Calculated properties

MoAgO₂F₄ (P1̄) / r²SCAN+U / ρ: 4.42 g/cc / formation energy with respect to competing phases: 2 meV/atom
Cs₂SbF₅ (Cmcm) / r²SCAN+rVV10 / ρ: 4.90 g/cc / formation energy with respect to competing phases: -67 meV/atom / cohesive energy per atom: 3.99 eV atom⁻¹
Ce2FeZn6 (Fm-3m) / DFT (r2SCAN) / ρ: 7.02 g/cc / formation energy with respect to competing phases: 146 meV/atom / cohesive energy per atom: 2.53 eV atom⁻¹ / DOS at E_F: 0.78 per eV per atom
CsNa2Sb (Pmmn) / DFT (r2SCAN) / ρ: 3.18 g/cc / formation energy with respect to competing phases: -9 meV/atom / cohesive energy per atom: 1.91 eV atom⁻¹
OsCrPb₂O₆ (R3̄) / DFT (r2SCAN) / ρ: 10.29 g/cc / formation energy with respect to competing phases: 51 meV/atom / cohesive energy per atom: 4.92 eV atom⁻¹
Zn₂P₂S₆ (P1̄) / r²SCAN+rVV10 / ρ: 3.05 g/cc / formation energy with respect to competing phases: 1 meV/atom / cohesive energy per atom: 3.42 eV atom⁻¹; vs expt.: Zn2P2S6 (monoclinic, C2/m): density 3.207 g/cm³ (calculated from X-ray cell)
TiSc₂CaS₆ (C2/m) / r²SCAN+D3 / ρ: 2.78 g/cc / formation energy with respect to competing phases: 24 meV/atom
V₂O₅ (I4₁) / r²SCAN+U / ρ: 1.81 g/cc; vs expt.: V2O5 (Pmmn): density 3.36 g/cm³ (293 K)